First-principles data

Crystal, Space group, System, Method, Remark, Result
K2NiO2, -, "(110) film, about 11 Å thick", DFT-r2SCAN, -, largest spin moment on one atom 1.296 μB
RuBiSb, P21/c, -, MACE-MPA-0 (machine-learned potential), without LO-TO splitting, highest zone-center phonon 203 cm⁻¹